compound	symmetry	method	threshold energy for strong absorption (10 per micrometer) [eV]	reflectance at 589 nm [%]	refractive index n (λ = 589 nm)	optical extinction coefficient at a wavelength of 589 nm	refractive index n (λ = 193 nm)	optical extinction coefficient at a wavelength of 193 nm
copper bismuth indium selenide Cu2BiInSe4	I-42m, tetragonal	PBE0	2.423	30.66	3.481	0.016	2.347	2.100